We ran PBEsol on HSE06 geometries on a Nb_Hf-In_Hf pair in monoclinic hafnium(IV) oxide [P2_1/c] (charge -1, spin 1/2, about C1 symmetry, nucleus: Hf with 7 O at 2.05 to 2.25 Å, 3.3 Å from the atom with the most spin) and found that its site spin magnetisation (Voronoi-cell integration) is 0.001 electrons.